First-principles data

* ZnInGaO4 in R3m, Y on Ga's site, ordered model, neutral, 1e20 defects/cm³: HSE06 (partly with r²SCAN force constants) + T-matrix and Boltzmann transport (remark: the same calculation in r2SCAN missed its lab check; the real, disordered material conducts heat much less well) κ_lat perpendicular to c at 300 K 25.2 W/(m·K), phonon thermal conductivity parallel to the c-axis at T = 300 K 18.6 W/(m·K)
* B3 AlP, tungsten atom occupying an aluminum lattice site, defect charge +1, spin moment 2 μB, phonon-electron scattering not included: HSE06 (partly with r²SCAN force constants) + T-matrix and Boltzmann transport (remark: the same calculation in r2SCAN missed its lab check on dopants that give free carriers; the defect's scattering is probably a little low; leaves out scattering by the defect's spin or reorientation) κ_lat(300 K) at a defect concentration of 1×10¹⁷ cm⁻³ 104 W/(m·K), lattice component of the thermal conductivity at 300 K with 1 × 10¹⁸ defects per cm³ 97.1 W/(m·K), κL at 300 K with 1 × 10¹⁹ defects/cm³ 75.3 W/(m·K), lattice contribution to the thermal conductivity at 300 K with 1 × 10²⁰ defects per cm³ 36.8 W/(m·K), phonon thermal conductivity at 300 K and a defect density of 1 × 10²¹ cm⁻³ 10.4 W/(m·K)
* β-SiC, aluminum atom occupying a carbon lattice site, q = +3, spin moment 2 μB, Al relaxed off-site into an interstitial-vacancy-like configuration, without phonon-carrier scattering: PBEsol (partly with r²SCAN force constants) + T-matrix and Boltzmann transport (remark: the same calculation in r2SCAN missed its lab check on dopants that give free carriers; the defect's scattering is probably a little low; leaves out scattering by the defect's spin or reorientation; may not be converged in the phonon mesh; from a small supercell, whose images affect the defect strongly) κ_lat(300 K) at a defect concentration of 1×10¹⁷ cm⁻³ 478 W/(m·K), lattice component of the thermal conductivity at 300 K with 1 × 10¹⁸ defects per cm³ 446 W/(m·K), κL at 300 K with 1 × 10¹⁹ defects/cm³ 324 W/(m·K), lattice contribution to the thermal conductivity at 300 K with 1 × 10²⁰ defects per cm³ 154 W/(m·K)
* Si-I, platinum interstitial, with 1 × 10²⁰ cm⁻³ of charge-neutral defects: PBEsol (partly with r²SCAN force constants) + T-matrix and Boltzmann transport (remark: the same calculation in r2SCAN missed its lab check; from a small supercell, whose images affect the defect strongly; rough, as an atom is too loosely held to be harmonic; rough, as it relaxed to another structure than r2SCAN's; that move may be an artifact of one k-point; rough, as its distortion may be an artifact of one k-point) κL (300 K, boundary MFP 20 nm) 10.7 W/(m·K), κL (300 K, boundary MFP 100 nm) 18.1 W/(m·K), κL (300 K, boundary MFP 1000 nm) 24.0 W/(m·K)
* monoclinic Ga2O3, Ga vacancy, Ga_oct site, q = -3, 1×10²⁰ defects cm⁻³, without phonon-electron scattering, cell with b < c < a: r²SCAN + T-matrix and Boltzmann transport (remark: this method missed its lab check on dopants that give free carriers; the defect's scattering is probably a little low; a lower structure may have been missed; this charge state may not be the stable one) lattice thermal conductivity along the a axis at 300 K 10.6 W/(m·K), lattice thermal conductivity along the b axis at 300 K 16.1 W/(m·K), lattice thermal conductivity perpendicular to the ab plane at 300 K 14.3 W/(m·K)
* diamond (C), sodium interstitial, q = +1, no scattering by free electrons or holes: PBEsol (partly with r²SCAN force constants) + T-matrix and Boltzmann transport (remark: the same calculation in r2SCAN missed its lab check on dopants that give free carriers; from a small supercell, whose images affect the defect strongly) κ_lat(300 K) at a defect concentration of 1×10¹⁷ cm⁻³ 2300 W/(m·K), lattice component of the thermal conductivity at 300 K with 1 × 10¹⁸ defects per cm³ 2140 W/(m·K), κL at 300 K with 1 × 10¹⁹ defects/cm³ 1410 W/(m·K), lattice contribution to the thermal conductivity at 300 K with 1 × 10²⁰ defects per cm³ 589 W/(m·K), phonon thermal conductivity at 300 K and a defect density of 1 × 10²¹ cm⁻³ 226 W/(m·K)
* zincblende InP in F-43m, aluminum atom occupying an indium lattice site, electrically neutral: r²SCAN + T-matrix and Boltzmann transport (remark: this method missed its lab check) κ_lat(300 K) at a defect concentration of 1×10¹⁷ cm⁻³ 64.1 W/(m·K), lattice component of the thermal conductivity at 300 K with 1 × 10¹⁸ defects per cm³ 63.2 W/(m·K), κL at 300 K with 1 × 10¹⁹ defects/cm³ 56.4 W/(m·K), lattice contribution to the thermal conductivity at 300 K with 1 × 10²⁰ defects per cm³ 33.4 W/(m·K), phonon thermal conductivity at 300 K and a defect density of 1 × 10²¹ cm⁻³ 13.5 W/(m·K)
* monoclinic HfO2 in P21/c, tantalum atom occupying a hafnium lattice site, charge state +1, free-carrier scattering neglected, directionally averaged: r²SCAN + T-matrix and Boltzmann transport (remark: this method missed its lab check on dopants that give free carriers; the defect's scattering is probably a little low; the change in the bonds probably reaches beyond the atoms calculated; the host's anharmonic force constants fit less well than usual) κ_lat(300 K) at a defect concentration of 1×10¹⁷ cm⁻³ 13.0 W/(m·K), lattice component of the thermal conductivity at 300 K with 1 × 10¹⁸ defects per cm³ 13.0 W/(m·K), κL at 300 K with 1 × 10¹⁹ defects/cm³ 13.0 W/(m·K), lattice contribution to the thermal conductivity at 300 K with 1 × 10²⁰ defects per cm³ 12.8 W/(m·K), phonon thermal conductivity at 300 K and a defect density of 1 × 10²¹ cm⁻³ 11.1 W/(m·K)
* zincblende BP in F-43m, tantalum atom occupying a boron lattice site, neutral charge state, spin magnetic moment 2 μB: PBEsol (partly with r²SCAN force constants) + T-matrix and Boltzmann transport (remark: the same calculation in r2SCAN missed its lab check; leaves out scattering by the defect's spin or reorientation; rough, as it's largely extrapolated to long waves; from a small supercell, whose images affect the defect strongly) phonon thermal conductivity at 300 K and a defect density of 1 × 10²¹ cm⁻³ 24.5 W/(m·K)
* wurtzite ZnO in P63mc, Ti on Zn's site, charge +2, no free-carrier scattering, averaged over directions: PBEsol (partly with r²SCAN force constants) + T-matrix and Boltzmann transport (remark: the same calculation in r2SCAN missed its lab check on dopants that give free carriers; the defect's scattering is probably a little low) κ_lat(300 K) at a defect concentration of 1×10¹⁷ cm⁻³ 46.4 W/(m·K), lattice component of the thermal conductivity at 300 K with 1 × 10¹⁸ defects per cm³ 46.2 W/(m·K), κL at 300 K with 1 × 10¹⁹ defects/cm³ 44.8 W/(m·K), lattice contribution to the thermal conductivity at 300 K with 1 × 10²⁰ defects per cm³ 35.8 W/(m·K), phonon thermal conductivity at 300 K and a defect density of 1 × 10²¹ cm⁻³ 17.5 W/(m·K)
* sapphire (Al2O3), carbon atom occupying an aluminum lattice site, off-centre C configuration, q = +1, n_def = 1 × 10^20 cm^-3, phonon–electron scattering omitted, directional avg.: r²SCAN + T-matrix and Boltzmann transport (remark: this method missed its lab check on dopants that give free carriers; the defect's scattering is probably a little low) κ_lat at 300 K with the defect modeled as a pure force-constant perturbation 29.6 W/(m·K)
* wurtzite AlN in P63mc, Sb on Al's site, charge -2, no free-carrier scattering, averaged over directions: r²SCAN + T-matrix and Boltzmann transport (remark: this method missed its lab check on dopants that give free carriers; the defect's scattering is probably a little low; rough, as it's largely extrapolated to long waves) phonon thermal conductivity at 300 K and a defect density of 1 × 10²¹ cm⁻³ 22.8 W/(m·K)
* wurtzite GaN in P63mc, Cd on Ga's site, charge -1, no free-carrier scattering, 1e20 defects/cm³, averaged over directions: PBEsol (partly with r²SCAN force constants) + T-matrix and Boltzmann transport (remark: the same calculation in r2SCAN missed its lab check on dopants that give free carriers) lattice thermal conductivity at 300 K with defect scattering from the mass difference only 166 W/(m·K)
* zincblende GaP, P vacancy, charge state +1, free-carrier scattering neglected, defect concentration 1 × 10²⁰ cm⁻³: PBEsol (partly with r²SCAN force constants) + T-matrix and Boltzmann transport (remark: the same calculation in r2SCAN missed its lab check on dopants that give free carriers; the defect's scattering is probably a little low; a lower structure may have been missed; this charge state may not be the stable one; rough, as an atom is too loosely held to be harmonic) κL (300 K, boundary MFP 20 nm) 5.71 W/(m·K), κL (300 K, boundary MFP 100 nm) 10.1 W/(m·K), κL (300 K, boundary MFP 1000 nm) 13.7 W/(m·K)
* B1 MgO, boron interstitial, charge state +3, free-carrier scattering neglected, defect concentration 1 × 10²⁰ cm⁻³: HSE06 (partly with r²SCAN force constants) + T-matrix and Boltzmann transport (remark: the same calculation in r2SCAN missed its lab check on dopants that give free carriers; the defect's scattering is probably a little low) κL (300 K, boundary MFP 20 nm) 14.1 W/(m·K), κL (300 K, boundary MFP 100 nm) 20.9 W/(m·K), κL (300 K, boundary MFP 1000 nm) 28.1 W/(m·K)
* zinc-blende InAs in F-43m, interstitial H, charge +1, no free-carrier scattering: r²SCAN + T-matrix and Boltzmann transport (remark: this method missed its lab check on dopants that give free carriers; the defect's scattering is probably a little low; the host's gap nearly or wholly closes in this functional; rough, as an atom is too loosely held to be harmonic) κ_lat(300 K) at a defect concentration of 1×10¹⁷ cm⁻³ 24.1 W/(m·K), lattice component of the thermal conductivity at 300 K with 1 × 10¹⁸ defects per cm³ 23.6 W/(m·K), κL at 300 K with 1 × 10¹⁹ defects/cm³ 20.3 W/(m·K), lattice contribution to the thermal conductivity at 300 K with 1 × 10²⁰ defects per cm³ 12.4 W/(m·K), phonon thermal conductivity at 300 K and a defect density of 1 × 10²¹ cm⁻³ 5.54 W/(m·K)
* cubic BAs in F-43m, phosphorus interstitial, q = -1, no scattering by free electrons or holes: PBEsol (partly with r²SCAN force constants) + T-matrix and Boltzmann transport (remark: the same calculation in r2SCAN missed its lab check on dopants that give free carriers; from a small supercell, whose images affect the defect strongly) κ_lat(300 K) at a defect concentration of 1×10¹⁷ cm⁻³ 1220 W/(m·K), lattice component of the thermal conductivity at 300 K with 1 × 10¹⁸ defects per cm³ 1000 W/(m·K), κL at 300 K with 1 × 10¹⁹ defects/cm³ 422 W/(m·K), lattice contribution to the thermal conductivity at 300 K with 1 × 10²⁰ defects per cm³ 123 W/(m·K), phonon thermal conductivity at 300 K and a defect density of 1 × 10²¹ cm⁻³ 49.0 W/(m·K)